First-principles data

With ωB97X-D3(BJ), we obtain for gaseous Ru(CH2CHCH2)(HCOO)(cod) (cod: 1,5-cyclooctadiene) a net dipole moment of 1.90 D.